DFT results

r2SCAN+rVV10//rev-vdW-DF2 predicts that surface-bound Rh(CH3NC(CH3)NCH2) on rhodium (111) (remark: the same calculation in rev-vdW-DF2 missed its lab check; the slab's lower magnetic state isn't used) has a formation energy referenced to solid Rh and gas-phase CH4, NH3 and H2 of 5.03 eV.
RPBE on r2SCAN+rVV10 geometries predicts that one Zr atom on free-standing graphene with a divacancy whose 4 rim atoms are replaced by O (remark: not checked against measurements; leaving the opening costs more) has a permeation barrier across the sheet, referenced to the landing site of 1.23 eV.
ωB97M-V/SMD//B3LYP-D4 predicts that the HF + SiH2(SiH3)2 reaction yielding SiHF(SiH3)2 + H2 in water (1 M undissociated species in pure water, implicit solvent only) (remark: checked against only a few measurements; the continuum hydrates HF too weakly) has a ΔG at 25 °C of -73.3 kJ mol⁻¹ and a change in electronic energy on reaction of -69.1 kJ mol⁻¹.
HSE06 band edges on the r2SCAN+rVV10 line-up gives wurtzite GaN(0001) sandwiched between short-circuited B-terminated ZrB2(0001) electrodes (8-cation-plane slab, ZrB2 in the AlB2 structure epitaxially strained to the slab, atomically abrupt contacts, no domain walls) (remark: this method missed its lab check; sensitive to the k-mesh; a band edge is near the Fermi level in r2SCAN+rVV10, so carriers may spill into the film; in GaN, electron barriers came out too high and hole barriers too low) an E_C − E_F at the interface that the polarisation points away from of 0.47 eV, a φ_Bn at the interface where P points from the film into the electrode of 1.80 eV, a p-type Schottky barrier with polarisation pointing away from the interface of 2.76 eV and a φ_Bp at the interface where P points from the film into the electrode of 1.43 eV.